First-principles data

We ran PBEsol, harmonic on monoclinic potassium magnesium aluminum phosphide (KMgAlP₂) [C2/m, #12] (element: K) and found that its K RMS thermal displacement per Cartesian direction at 298 K from PBEsol is 0.192 angstrom.
We ran PBEsol, harmonic on hexagonal potassium cadmium phosphide (KCdP) [P6₃/mmc, #194] (element: K) and found that its K RMS thermal displacement per Cartesian direction at 298 K from PBEsol is 0.149 angstrom.